Crystal  Space group  Case  Theory  Remark  Result
one Li atom adsorbed on a freestanding 1H-MoS2 monolayer bearing one upper-surface V_S, at 2% biaxial tension  -  -  RPBE on r²SCAN+rVV10 geometries  not checked against measurements; assumes that the spin changes freely  activation energy for passing through the sheet from above, starting from the landing site 4.36 eV; through-sheet diffusion barrier from below, starting at the landing site 4.28 eV
SiH3SiH adsorbed on Si-terminated TaSi2(10-12)  -  -  r²SCAN+rVV10//rev-vdW-DF2  the same calculation in rev-vdW-DF2 missed its lab check  formation energy referenced to gas-phase SiH4 and H2 -1.47 eV
gas-phase dissociative ionization e⁻ + Y(OMe)3 → Y(OMe)2⁺ + OCH3 + 2 e⁻  -  -  r²SCAN-D4//ωB97X-D3(BJ)  not checked against measurements  0 K thermochemical threshold energy 9.90 eV
a-In–Ga–Zn–O with cation ratio In:Ga:Zn = 3:1:1  -  O atom (neighbours Zn at 1.91 Å (which has 4 O), Zn at 2.03 Å (5 O), In at 2.16 Å (6 O), Zn at 2.28 Å (5 O)), quenched sample no. 1, free of defects, convolved with a 1 eV broadening function, energies calibrated on the observed peak of ZnO  r²SCAN with a full core hole  such values missed their lab check; a learned potential made the glass  O K-edge XAS peak position (5th of 5 peaks) 546.1 eV
gaseous Ca(allyl)2⁺  -  doublet, cation of: bis(allyl)calcium  ωB97X-D3(BJ)  -  shortest Ca–C bond length (central atom to ligand) 2.427 Å; longest Ca(center)–C(ligand) distance 2.854 Å; allyl-Ca-allyl angle 119 degrees
Ir(111), with a quarter layer of O in fcc hollows (2×2)  -  C atom (in C5MoO5; bonded to O and Mo; C-O 1.13 Å, C-Mo 2.08 Å) of reacted Mo(CO)6 (split into C5MoO5 (on Ir and O) and CO (on Ir)), coverage 0.98 per nm²  r²SCAN+rVV10  other products may be lower  height z (z = 0 at the top heavy atom of the adsorbate-free surface) 3.3 Å
IrAl  #221  (110) APB, 1/2[1-11] shift, after a sideways translation away from the ideal geometry  PBEsol on r²SCAN geometries  the same calculation in r2SCAN missed its lab check  planar fault energy 525 mJ/m²
L12 NbRh3  -  -  r²SCAN with spin–orbit coupling  not checked against measurements  ballistic conductance per unit area across the (001) plane 0.804 ×10¹⁵ S/m²; ballistic conductance per unit area across the (110) plane 0.772 ×10¹⁵ S/m²; ballistic conductance per unit area across the (111) plane 0.782 ×10¹⁵ S/m²; ⟨G/A⟩ in the ballistic limit, averaged over all plane normals 0.787 ×10¹⁵ S/m²